Computed values

r²SCAN with HSE06 band edges predicts that a molybdenum interstitial defect (Mo_i) in w-AlN (remark: a lower state may be missing; an unsure finite-size correction) has an E_ZPL (hole capture, initial charge +1) of 2.81 eV, a relaxation energy E_rel (hole capture, initial charge +1) of 0.98 eV, an average phonon energy for hole capture in charge state +1 of 65 meV, a classical barrier for nonradiative hole capture in charge state +1 of 0.86 eV and a PL band width W(300 K) for hole capture by the +1 state of 0.64 eV. harmonic transition-state theory on rev-vdW-DF2 gives Al–Cl bond cleavage (Al(N(CH3)2)3Cl* → Al(N(CH3)2)3* + Cl*) on the Al termination of γ-TiAl(110) (remark: this method missed its lab check on barriers) a log10 of the forward rate constant in s⁻¹ at 200 °C of 4.0, a log10 of the forward rate constant in s⁻¹ at 300 °C of 5.7, a log10 of the forward rate constant in s⁻¹ at 400 °C of 6.9 and a lg(k_rev/s⁻¹) at 300 °C, site-normalised, unit coverages of 5.0. TASK gives H_i point defect near the interface of a-Al2O3 on a-InGaZnO4 (2.2 Å from interface 2 in a-InGaZnO4, bonded to 1 O for q = +1 and to 1 In for q = -1) (remark: one site in one model; one charge is only metastable; the glass itself may hold the carrier; the same calculation in HSE06 missed its lab check) a Fermi level above the amorphous InGaZnO4 VBM at which charge states +1 and -1 have equal formation energy of 2.52 eV. DD-r²SCAN gives nitrogen at the oxygen position paired with an oxygen-site vacancy (NO–VO) in MgO in Fm-3m (energetically preferred configuration in each charge state) (remark: not checked against measurements) a charge-state transition level (0/−) referenced to the VBM of 5.60 eV, a d(ET − EV)/dp, 0/-1 level of 8 meV/GPa and a pressure coefficient of EC − ε(0/-1) of 57 meV/GPa. DFT-HSE06 gives an O vacancy (charge +1; the missing O was bonded to 1 Ga and 3 Zn; nearest metals Zn at 1.4 Å, Zn at 2.1 Å, Zn at 2.2 Å, Ga at 2.3 Å and Zn at 3.4 Å) in amorphous ternary oxide containing gallium and zinc in a mole ratio of 1 to 5 (remark: not checked against measurements; a learned potential made the glass) an excess energy over the mean of the next higher and next lower charge states (positive means never the ground state) of 0.52 eV. ωB97M-V//ωB97X-D3(BJ) gives the gas-phase oxidative addition WCp2 + HCl → WHCp2Cl (remark: this method missed its lab check on activation energies; strong spin-orbit coupling is left out) an enthalpy barrier at 298 K with respect to the free reactants on the triplet potential energy surface of -12.0 kJ/mol. DFT-r2SCAN gives a single NbOCl2 sheet adopting the NbOI2 crystal structure (at -2% strain along the halogen-bridged axis with the other axis held, relaxed from a polar start) (remark: not checked against measurements) a lattice constant along the metal-oxygen chain axis of 3.881 Å, a lattice constant along the halogen-bridged axis of 6.578 Å, a thickness from atomic positions (z_max − z_min) of 3.92 Å, a metal dimerization (long minus short metal-metal distance across the halogen bridges) of 0.775 Å, an in-plane 2D polarization of 162 pC/m and a cation effective charge over the full polar displacement of 9.7 e. HSE06 on r²SCAN geometries predicts that an O atom (bonded to 2 In and 2 Zn; 3.88 Å from the defect) at interstitial H (charge -1; as a hydroxyl; nearest metals Zn at 2.7 Å, In at 2.7 Å, Ga at 3.0 Å, Ga at 3.1 Å and In at 3.2 Å) in amorphous InGaZnO4 of low density (5.24 g/cm³) (remark: such values missed their lab check; a learned potential made the glass; metals trap two of the electrons, and in HSE06 such forms are almost never as stable as charge +1; includes a lasting rearrangement of the glass) has a ¹⁷O quadrupole coupling constant (C_Q) of -3.59 MHz.